{"compound": "AsI3", "space_group": "R-3", "measured": "band gap = 2.08 eV (293 K, indirect, optical absorption)", "method": "rev-vdW-DF2", "calculated band gap [eV]": 1.93}